Compound, Space group, System, Theory, Remark, Result
dissociation of adsorbed HBr into adsorbed Br and H on Al-terminated Al3Ta(110), -, -, optB88-vdW//rev-vdW-DF2, the same calculation in rev-vdW-DF2 missed its lab check, activation barrier from the adsorbed reactant 0.10 eV; energy of the transition state relative to the gas-phase reactant -0.24 eV
amorphous phase of InGaZnO4 (270 K/ps quench), -, "In atom (with a share of the trapped electrons; neighbours O at 2.05, 2.19, 2.25 and 2.27 Å; nearest metal Zn at 2.93 Å; 1.76 Å from the defect) at an O vacancy (charge 0; the missing O was bonded to 2 In and 1 Zn; nearest metals Zn at 1.7 Å, In at 1.8 Å, In at 2.3 Å, Ga at 3.2 Å and Ga at 3.2 Å)", HSE06 ΔSCF on r2SCAN geometries, not checked against measurements; a learned potential made the glass, core-level In 3d binding-energy shift (relative to its element's mean in the defect-free film) -0.88 eV
gas-phase ion-pair formation e⁻ + EtPO3H2 → PO(OH)2⁻ + C2H5⁺ + e⁻, -, parent molecule: ethylphosphonic acid, CCSD(T)//ωB97X-D3(BJ), not checked against measurements, thermochemical threshold energy at 0 K 9.59 eV
monoclinic zirconia, "P21/c, no. 14", "defect pair of H at an interstitial site and the O self-interstitial, charge 0, spin 1/2, about C1 symmetry, nucleus: O with 1 O at 2.04 Å, 3 Zr at 2.20 to 2.22 Å and 1 H at 2.31 Å, with the most spin", PBEsol on HSE06 geometries, this charge is never the stable one, isotropic ¹⁷O hyperfine coupling a -28.1 MHz; axial ¹⁷O hyperfine coupling b (A∥ = a + 2b) -93.9 MHz; quadrupole coupling eQVzz/h of ¹⁷O -8.07 MHz; net spin on the atom (in its Voronoi cell) 0.585 electrons
RuAl (CsCl structure) Σ3 (111)[1-10] STGB containing S substituted for Ru, -, solute coverage 1.62 atoms/nm², PBEsol + Landauer transport, the same calculation in r2SCAN missed its lab check on pure metals' clean boundaries; may not be converged, specific resistance added to the clean boundary's 0.26 fΩ m²; specific resistance 1.75 fΩ m²; mean electron reflection probability 70.8 %; Landauer conductance per area 0.4039 ×10¹⁵ S/m²
gas-phase dissociative electron attachment e⁻ + Me2SO2 → CH3SO2CH2⁻ + H, -, parent molecule: dimethyl sulfone, ωB97M-V//ωB97X-D3(BJ), not checked against measurements, thermochemical threshold energy at 0 K 2.29 eV
LiZnGe, "P-6m2, no. 187", r2SCAN-optimized geometry, hybrid DFT (HSE06), -, ballistic conductance per area (across the (0001) plane) 0.201 ×10¹⁵ S/m²; ballistic conductance per area (across the (10-10) plane) 0.344 ×10¹⁵ S/m²; ballistic conductance per area (across the (11-20) plane) 0.337 ×10¹⁵ S/m²; ballistic conductance per area (across the (10-11) plane) 0.326 ×10¹⁵ S/m²
oxygen transfer from CH3O* to the Sc/Si-terminated ScSi(010) surface (c < a < b axis convention) to give CH3* and O*, -, -, harmonic transition-state theory on r2SCAN+rVV10//rev-vdW-DF2, the same calculation in rev-vdW-DF2 missed its lab check on barriers; the program warned about an electronic state, "log10 of the backward rate constant in s⁻¹ (300 °C, per site at unit coverages) -8.3"
TiSi2 (titanium disilicide), "Fddd, no. 70", "freestanding NW (wire axis ∥ [010], D = 0.95 nm), axes chosen so that a < b < c, 42-atom Ti14Si28 repeat unit", DFT (r2SCAN), partly reconstructed from the ideal cut, mean change in bond length on relaxing from the ideal cut -1.1 %; largest distance between nuclei across the wire 9.0 Å
α-quartz silica, "P3221, no. 154", "defect pair of an As-for-Si substitution and a B-for-Si substitution, charge 0, atom: O with 1 As at 1.64 Å and 1 B at 1.71 Å, 1.6 Å from the defect", HSE06 ΔSCF on r2SCAN geometries, such values missed their lab check, core-level O 1s binding-energy shift (relative to the perfect crystal) -0.24 eV
clean CoSi2(111) with the surface stacking sequence Si/Co/Si, -, "C atom (in C4F5; bonded to 2 C, and to Co of the surface) of reacted hexafluorobutadiene (split into C4F5 (on Co and Si) and F (on Si)), adsorbed at a surface density of 0.91 × 10¹⁴ per cm²", r2SCAN+rVV10, other products may be lower, shortest bond length C-C 1.34 Å; longest bond length C-C 1.49 Å; bond length C-Co (to the surface) 2.00 Å; height above the adsorbate-free surface's top heavy atom 1.5 Å
dissociation of adsorbed AlH(Me-amd) into adsorbed AlH and adsorbed Me-amd on Al/Sc-terminated Al3Sc(111), -, "Me-amd: N,N'-dimethylacetamidinate", optB88-vdW//rev-vdW-DF2, this method puts whole depositions too far uphill, reaction energy (each species adsorbed separately) 0.20 eV
the aqueous equilibrium [IrCl2(H2O)4]⁺ + Cl⁻ ⇌ [IrCl3(H2O)3] + H2O, -, -, PBE0-D3(BJ)/SMD//B3LYP-D4 with no outer waters, the same calculation in ωB97M-V/SMD missed its lab check; the method's mean absolute error on like measurements is 8.8 log units, log10 of the binding constant at 25 °C 13.1
clean Mo(110), -, "reaction MoCp2H2 → MoH(C5H5)2* + H* (MoCp2H2 = bis(cyclopentadienyl)dihydridomolybdenum) at a full inhibitor layer of (dimethylamino)trimethylsilane (bound by SiMe3(NMe2) → SiC5H14N* + ½ H2; 2.0 per nm²), less one molecule per cell,, supercell area 1.54 nm², p_gas = 10 Pa", transition-state theory on optB88-vdW//r2SCAN+rVV10, "not checked against measurements; from a constrained structure, not a true saddle; the true top may be higher; with estimated vibrations", log10 of the reverse rate constant in s⁻¹ (250 °C) 8.6; log10 of the reaction probability per collision (250 °C) 0.0
neutral Ge atom interacting with a neutral Pd atom in vacuum, -, "lowest electronic state found, head-on collision, vs. center-of-mass energy", scalar-relativistic CCSD(T), not checked against measurements, distance of closest approach (at 1 eV) 1.728 Å; distance of closest approach (at 3 eV) 1.663 Å; distance of closest approach (at 10 eV) 1.524 Å; distance of closest approach (at 30 eV) 1.339 Å; distance of closest approach (at 100 eV) 1.102 Å; distance of closest approach (at 300 eV) 0.868 Å
2H-WSe2, P63/mmc, Ir on W's site, hybrid DFT (HSE06), -, highest stable charge 1 e; lowest stable charge -1 e
one Xe atom on free-standing graphene with a six-atom hole (one ring) whose 6 rim atoms each carry one H, -, -, rev-vdW-DF2 on r2SCAN+rVV10 geometries, r2SCAN+rVV10 missed its lab check on the few such cases measured, "adsorption energy (in its physisorption well, negative if bound) -0.179 eV"
hydrolytic cleavage of the Si-C bond in aqueous Si(CH3)2(OH)-CH3 (a cluster representing a low-k OSG dielectric), -, "pure water, 3 explicit water molecules added, direct adduct-free alternative to the lowest pathway identified", r2SCAN-D4/SMD//B3LYP-D4, this method missed its lab check, Gibbs energy barrier at 25 °C (largest rise from the reactants or any minimum reached first) 185.5 kJ/mol
monolayer MoS2 with 2.9 H per nm² adsorbed, -, "removal of one surface atom as SH(g), periodic surface cell, 1.40 nm² in area", RPBE//r2SCAN+rVV10, not checked against measurements; an upper bound, "removal energy (at the easiest site found, with any ligands taken from the surface) -1.13 eV"
clean (100) surface of silicon with p(2×2) ordering of buckled dimers, -, "C atom (in C4H13N2Si; bonded to 3 H and N; C-N 1.45 Å) of reacted SiH(NMe2)3 (split into C4H13N2Si (on Si) and C2H6N (on Si)), adsorbed at a surface density of 0.85 × 10¹⁴ per cm²", r2SCAN ΔSCF on r2SCAN+rVV10 geometries, "its lab check passed, but had no case like this; other products may be lower", "core-level C 1s binding energy (from the vacuum level of the adsorbate-free surface, calibrated to one measured line) 291.01 eV"
"otherwise H-covered Si0.5Ge0.5(001)-2×1, strained to the lattice of Si (−2.0%)", -, "reaction Si2H6(g) → SiH3* + SiH3* (dissociative adsorption) at the two atoms of one dimer (bare Ge and bare Ge), 2.36 nm² cell", r2SCAN+rVV10, one random arrangement of the alloy, zero-point correction to the activation barrier (from the adsorbed state) 0.02 eV; zero-point correction to the transition-state energy (relative to the separated reactants) 0.04 eV; zero-point correction to the adsorption energy before reaction 0.02 eV; zero-point correction to the reaction energy (from the separated reactants to the product) 0.04 eV
the gas-phase dissociative ionization e⁻ + InMe2(CF3) → InMe(CF3)⁺ + CH3 + 2 e⁻, -, -, PBE0-D3(BJ)//ωB97X-D3(BJ), not checked against measurements, thermochemical threshold energy at 0 K 9.33 eV
In-Zn-O in the amorphous phase (In:Zn at. ratio 5:1), -, "In atom (bonded to 6 O at 2.11 to 2.50 Å), pristine, quenched model 2", r2SCAN with semicore states, "such values missed their lab check, which had only other elements; a learned potential made the glass; the sign means little, as η is near 1", quadrupole coupling C_Q of ¹¹⁵In 298 MHz
reaction Rh(CH2CHCH2)(CO)2(g) + Al(CH3)3(g) + 4/3 H2(g) → RhAl(s) + 11/9 CH3CHCH2(g) + 2 CO(g) + 7/3 CH4(g), -, -, ωB97M(2) with measured sublimation enthalpies and rev-vdW-DF2's formation energy of the solid, the same calculation in ωB97M-V missed its lab check, reaction enthalpy at 298 K -3.10 eV